Computed values

Q: What does r2SCAN give for CaYbH2Cl2 (No. 99) (at 600 K)?
A: The lattice component of thermal conductivity (κ_l) is 1.4 W/mK, the isotopically pure κ_ph is 1.4 W/mK, the phonon thermal conductivity κ_ph in grains of size 100 nm is 1.2 W/mK, the lattice contribution to the thermal diffusivity is 0.62 mm²/s, the volumetric heat capacity at constant volume is 2.21 MJ/(m³ K) and the heat-capacity-weighted mean anharmonic linewidth relative to frequency (%) is 7.5.

Task: estimate the r2SCAN result for BaGeB2Se6 (P1) (remark: signs depend on the cell's orientation).
Answer: piezoelectric polarisation per unit strain, e21 0.10 C m⁻², piezoelectric polarisation per unit strain, e22 -0.02 C m⁻², piezoelectric polarisation per unit strain, e23 0.02 C m⁻², piezoelectric polarisation per unit strain, e24 0.14 C m⁻², piezoelectric polarisation per unit strain, e25 0.05 C m⁻² and piezoelectric polarisation per unit strain, e26 -0.22 C m⁻²

Q: What does r2SCAN give for HgZnS2 (mercury zinc sulfide) (No. 26)?
A: The Kurtz–Perry effective second-harmonic generation coefficient d_KP is 19.9 pm/V, the largest second-harmonic generation d coefficient for all-parallel polarisations is 38.4 pm/V and the nonlinear optical Miller delta δ_M is 0.099 pm/V.

Q: What does r2SCAN give for Sr2TiO(PO4)2 (No. 9)?
A: The formation enthalpy is -3.10 eV atom⁻¹.

Task: estimate the r2SCAN result for ZnTa2O6 (zinc tantalum oxide) (No. 150).
Answer: largest phonon frequency in the Brillouin zone 887 cm-1, ⟨ω_ph⟩ 364 cm-1, Debye temperature from the mean phonon frequency 698 K, largest phonon band gap 87 cm-1, E_ZPE 67.7 meV atom⁻¹ and specific heat capacity at constant volume c_V (T = 298 K) 0.326 J/(g K)

Task: estimate the r2SCAN+U result for BaYb2NiO5 (barium ytterbium nickel oxide) (No. 71).
Answer: minimum Ni–O interatomic distance 1.87 Å, minimum Yb–O interatomic distance 2.21 Å and minimum Ba–O interatomic distance 2.84 Å

Q: What does HSE06 give for Ba4P2Se (I41/amd)?
A: The optical dielectric constant is 5.89, the refractive index is 2.43, the optical birefringence is 0.121, the normal-incidence reflectivity from ε_∞ is 0.173 and the electronic part of the polarisability (α_el) is 40.0 Å³ per formula unit.

Task: estimate the r2SCAN+U result for MnPdAsO6 (No. 15) (at 600 K).
Answer: cubic anharmonic force as a percentage of the harmonic force at classical thermal displacements 17, percent 4-phonon contribution to τ⁻¹ of heat-carrying phonons 5 and coherences' conductivity κ_C as a percentage of total lattice thermal conductivity 9

Q: What does r2SCAN give for ZnGeAsP (No. 24) (remark: without LO-TO splitting)?
A: The maximum zone-center phonon frequency (no LO-TO splitting) is 361 cm-1.

Q: What does r2SCAN give for Na2S2O3 (No. 14)?
A: The minimum S–O interatomic distance is 1.48 Å, the S–S nearest-neighbor distance is 2.01 Å and the minimum Na–O interatomic distance is 2.34 Å.

Task: estimate the r2SCAN result for Sc4N2S3 (No. 12).
Answer: root-mean-square displacement of Sc along one axis at 0 K 0.043 Å, root-mean-square displacement of N along one axis at 0 K 0.054 Å and root-mean-square displacement of S along one axis at 0 K 0.050 Å

Task: estimate the r2SCAN+rVV10 result for InAlS3 (indium aluminum sulfide) (No. 36).
Answer: largest phonon frequency in the Brillouin zone 524 cm-1, highest zone-center longitudinal optical phonon frequency 524 cm-1, ⟨ω_ph⟩ 238 cm-1, Debye temperature from the mean phonon frequency 457 K, largest phonon band gap 28 cm-1 and E_ZPE 44.3 meV atom⁻¹